Calculated properties

formula & space group & functional & free-carrier plasma frequency ω$_{p}$ [eV] \\
\hline
Mg1 Pt1 Sr1 & Pnma & r2SCAN, from the optical spectrum & 3.79 \\
Bi5 Hg2 Li3 Na2 & I4mm & r2SCAN+rVV10, from the optical spectrum & 6.82 \\
MgPdSn & P63mc & r2SCAN, from the optical spectrum & 6.70 \\
Mg3 Pd1 Sr1 & P4/mbm & r2SCAN, from the optical spectrum & 4.44 \\